crystal  space group  case  method  EA [eV]
(010) monoclinic ordered Sb₂Se₀.₅Te₂.₅ surface  No. 8  slab thickness = 4.2 Å  r²SCAN  3.50